crystal; symmetry; case; method; remark; result
diamond (carbon); -; substitutional iron dopant, charge +1, spin 1/2, about D2d symmetry, nucleus: C with 4 C at 1.54 to 1.55 Å, 2.96 Å from the atom with the most spin, mean of 12 alike; r2SCAN on HSE06 geometries; -; spin density integrated over the atom's Voronoi cell -0.001 electrons
the reaction Mo(NH3)(PF3)3* → Mo(NH2)(PF3)3* + H* on Mo/N-terminated β-Mo2N(001); -; -; harmonic transition-state theory on RPBE//rev-vdW-DF2; only an estimate, as no saddle converged; "200 °C forward rate constant, log10(k/s⁻¹) 7.6; 300 °C forward rate constant, log10(k/s⁻¹) 8.3; 400 °C forward rate constant, log10(k/s⁻¹) 8.9; log10 kb (s⁻¹ per site, unit coverages) at 300 °C -2.1"
a-Al2O3/β-Ga2O3(-201); -; "Al atom (bonded to 6 O at 1.91 to 2.14 Å; 3.5 Å from the defect's centre; 4.6 Å into the amorphous Al2O3 from the other interface) at interstitial H (charge +1; 4.5 Å into the amorphous Al2O3 from the interface) in a stack"; r2SCAN ΔSCF on HSE06 geometries; "atoms' shifts narrowly missed their lab check; one small model of the interface; the glass has partly ordered; includes a wider rearrangement of the stack; the frozen core made Al's shifts 12% off in test molecules"; Al 2p binding energy shift relative to the average inside the defect-free amorphous Al2O3 0.51 eV
α-cristobalite SiO2(101) at a hydroxyl coverage of 4.9 nm⁻² (one OH per silanol Si); -; "reaction O-AlMeCl* + NH2 → O-AlCl(CH2)* + NH3 (hydrogen abstraction by a radical; following O-H* + AlMe2Cl → O-AlMeCl* + CH4; the grafted Al is bonded to one O and one OH of the surface), simulation cell of area 1.63 nm²"; rev-vdW-DF2//r2SCAN+rVV10; not checked against measurements; "E(separated products) − E(separated reactants) -0.36 eV; energy of the adsorbed products relative to the separated reactants, prior to desorption -0.47 eV; energy required to desorb the gaseous product 0.10 eV"
aqueous Sn(OH)3-OSn(OH)3 + HF2⁻ reaction (Sn–O cleavage, SnO2 cluster model); -; plus 6 explicit H2O, etchant conc. 1 M, route beginning with attachment of the incoming group to the metal; ωB97M-V/C-PCM//B3LYP-D4; "this method missed its lab check; the metal has fewer neighbors than in many solids, so may react far more easily than its film; the metal may hold too few waters; ωB97M-V's barriers on metals are below measured ones; forms with a further bridge, which can be much lower, were left out"; "ΔG‡(25 °C, largest rise from reactants or any earlier minimum) 68.5 kJ mol⁻¹; log10 of the per-bond transition state theory rate in s⁻¹ at 25 °C in 1 M etchant 0.8"
trigonal Al3Pt2; P-3m1; freestanding (01-12) thin film (t = 0.21 nm), 3-layer slab; r²SCAN; not checked against measurements; "per-atom excess energy E_exc vs. bulk (0 K) 1.442 eV/atom; (E − E_bulk)/A at 0 K (A the nominal surface area) 1.53 J m-2"
wurtzite aluminum nitride; -; magnesium atom occupying an aluminum lattice site complexed with the hydrogen interstitial, μ_tot(q = +1) = 1 μB, μ_tot(q = 0) = 0 μB; HISS + one-dimensional multiphonon theory with HSE06 coupling; "near or past the s-wave limit, so it only shows fast capture; such values missed their lab check badly, and real capture can be far faster"; σp (direct multiphonon, 300 K, q = 0) 4.6e-14 cm²
Co_Zr in free-standing monolayer 1T-ZrS2; -; -; r2SCAN+rVV10; not checked against measurements; formation energy when neutral (from hcp Co and hcp Zr) 5.91 eV
diamond cubic silicon; -; substitutional platinum dopant complexed with a substitutional antimony dopant, charge 0, spin 1/2, about Cs symmetry, nucleus: Si with 4 Si at 2.35 to 2.36 Å, 5.91 Å from the atom with the most spin, mean of 2 alike; PBEsol on HSE06 geometries; -; spin density integrated over the atom's Voronoi cell 0.027 electrons
the aqueous equilibrium [Ce(H2O)8]³⁺ + C4H2O4²⁻ ⇌ [Ce(C4H2O4)(H2O)8]⁺; -; ligand, in any protonation state: maleate; ωB97M-V/SMD//B3LYP-D4 with 12 explicit outer waters; "this method missed its lab check; the method's mean absolute error on like measurements is 2.5 log units"; "log K for binding at 25 °C 4.6; standard Gibbs free energy of reaction at 25 °C -26.3 kJ mol⁻¹"
beta-Ga2O3; C2/m; Rh on Ga's site, on the Ga site with 6 O neighbours at a mean 2.00 Å, net spin 1 μB at charge +1 and 0 μB at charge 0; HISS; "the host also self-traps holes; such values missed their lab check"; "Eem^vert (h⁺ capture, initial q = 0) 1.03 eV; vertical hole photoionization energy of the defect in charge state +1 2.70 eV"
amorphous In-Zn-O with In:Zn = 5:1; -; "O atom (of a hydroxyl; neighbours In at 2.23 Å (which has 5 O), In at 2.23 Å (5 O), In at 2.27 Å (6 O); H at 0.988 Å; 0.99 Å from the defect) at interstitial H (charge +1; as a hydroxyl; nearest metals In at 2.6 Å, In at 2.8 Å, In at 2.9 Å, In at 2.9 Å and In at 3.1 Å), 1 eV smearing, energy calibration from the experimental ZnO peak position"; r2SCAN with a full core hole; "not checked against measurements; a learned potential made the glass"; "O K-edge absorption intensity at the top of peak 1 of 2 (as a cross section) 1.30 Mb; cross section at the 2nd of 2 maxima in the O K-edge NEXAFS 0.43 Mb"
uncovered (111) face of platinum; -; Cl atom (bonded to 3 Pt of the surface) of the adsorbed product of the step MoOCl4 → MoOCl3* + Cl*, adsorption density 0.94 nm⁻²; r2SCAN+rVV10; "the program warned about the relaxation's electronic state; the product may have lower forms"; "length of the shortest bond from chlorine to surface platinum 2.46 Å; d_max(Cl–Pt_surf) 2.47 Å; height along the surface normal, measured from the adsorbate-free slab's topmost heavy atom 1.8 Å"
reaction Ti(CH3)2Cp2(g) + 16 H2(g) → Ti(s) + 12 CH4(g); -; -; ωB97M-V with measured sublimation enthalpies; this method missed its lab check; enthalpy of reaction at 298 K -10.87 eV
zinc-blende SiGe; F-43m; palladium atom occupying a silicon lattice site, an ordered alloy, charge -1, spin 1/2, about C1 symmetry, nucleus: Ge with 4 Si at 2.40 Å, 5.96 Å from the atom with the most spin; HSE; "not the lowest state that a search found; the ground state is unsure; sensitive to the k-mesh; the isotropic part lacks core polarization"; "⁷³Ge A-tensor principal component with the smallest absolute value -13.1 MHz; germanium-73 hyperfine tensor eigenvalue with the middle absolute value -13.4 MHz; ⁷³Ge principal hyperfine coupling constant (largest in magnitude) -17.8 MHz"
initially bare α-Al2O3(1-102), after replacing 0.8 O per nm² by S; -; reaction O(surface) + H2S(g) → S(surface) + H2O(g), cell area 1.22 nm²; rev-vdW-DF2//r2SCAN+rVV10; not checked against measurements; mean differential reaction energy over the range from zero to this coverage 0.61 eV
ferroelectric o-phase (Pca21) Hf0.5Zr0.5O2 (001) layer between two grounded Ta-terminated TaN (111) contacts; -; 8 cation planes thick, ordered alloy, rock-salt TaN strained to fit the film, abrupt single-domain model, polarization counted from cubic fluorite, with 1/2 F added for each outermost cation at its top interface, polarized toward the top interface, at the interface that the polarization points toward; r2SCAN+rVV10; "not checked against measurements; an electrode reconstructed; the film reconstructed here"; "N_contacts/A for Hf(film)–Ta(electrode) 13.9 per nm²; shortest Hf(film)–Ta(electrode) distance 2.96 Å; avg. contact length, film Hf to electrode Ta 3.49 Å; N_contacts/A for Zr(film)–Ta(electrode) 12.6 per nm²; shortest Zr(film)–Ta(electrode) distance 3.01 Å; avg. contact length, film Zr to electrode Ta 3.39 Å"
the reaction WCl6* + Si* → WCl5* + SiCl* on Si-terminated tetragonal WSi2(112) precovered with 14.5 Si per nm²; -; 1.24 nm² cell; r2SCAN+rVV10//rev-vdW-DF2; "the same calculation in rev-vdW-DF2 missed its lab check on clean surfaces' barriers; the surface itself rearranges; the search may have missed a lower arrangement of the layer"; ETS(covered) − ETS(clean), both relative to the gas phase 0.29 eV
gas-phase protolysis NiH(tmeda)Cl + H2 → NiH2(tmeda) + HCl; -; tmeda: tetramethylethylenediamine; ωB97X-D3(BJ); a ground state's spin is unsure; "singlet TS entropy relative to isolated reactants (T = 298 K, p = 1 bar) -138.1 J/(mol K); zero-point energy correction to the activation enthalpy from separated reactants (singlet pathway) 11.4 kJ mol⁻¹"
orthorhombic hafnium disilicide; Cmcm; C49, cell axes c < a < b, [010] tensile loading with transverse stresses relaxed to zero; r²SCAN; -; "length of the most stretched Hf–Si bond at 0% tensile strain 2.952 Å; length of the most stretched Hf–Si bond at 1% tensile strain 2.968 Å; length of the most stretched Hf–Si bond at 2.5% tensile strain 2.992 Å; length of the most stretched Hf–Si bond at 5% tensile strain 3.035 Å; length of the most stretched Hf–Si bond at 7.5% tensile strain 3.081 Å; length of the most stretched Hf–Si bond at 10% tensile strain 3.133 Å"
amorphous In-Zn oxide (In:Zn = 1:1); -; "O atom (bonded to 3 In; 2.43 Å from the defect) at an O vacancy (charge +2; the missing O was bonded to 4 In; nearest metals In at 2.6 Å, In at 2.7 Å, In at 2.7 Å, In at 2.8 Å and Zn at 3.4 Å)"; r²SCAN; "not checked against measurements; a learned potential made the glass; includes a lasting rearrangement of the glass; without the cell's charged background, about 0.2 eV higher per unit of positive charge; with the core hole its sign may differ"; "initial-state contribution to the O 1s binding energy shift from the average over O atoms in the defect-free film 0.27 eV; ΔEB(O 1s, initial state) with respect to the same site in the defect-free cell 0.40 eV"
HZO; Pc; carbon atom occupying an oxygen lattice site complexed with an yttrium atom occupying a zirconium lattice site, polar ortho. phase, Hf and Zr (001) planes stacked alternately, O site of coordination number 4, net charge -1, C1 defect symmetry; HSE06 at r2SCAN's lattice; -; C–O bond length at the defect 1.562 Å
formation of Pt(SiHCl2)Cl(CO)2 from PtCl2(CO)2 and SiHCl via gas-phase insertion; -; -; CCSD(T)//ωB97X-D3(BJ); the same calculation in ωB97M-V missed its lab check on transition metals' reaction enthalpies; enthalpy of reaction at 298 K -312.7 kJ mol⁻¹
tetragonal hafnium silicate; I41/amd; lanthanum atom occupying a hafnium lattice site complexed with the hydrogen interstitial, charge +2, spin 1, about C1 symmetry, nucleus: La with 8 O at 2.33 to 2.47 Å and 1 H at 2.65 Å, part of the defect, 4.78 Å from the atom with the most spin; r2SCAN on HSE06 geometries; "the defect's images may have set the spin's place; the isotropic part lacks core polarization"; "isotropic part of the ¹³⁹La hyperfine tensor 25.8 MHz; ¹³⁹La dipolar hyperfine term A_dip (A∥ = A_iso + 2A_dip) -4.78 MHz"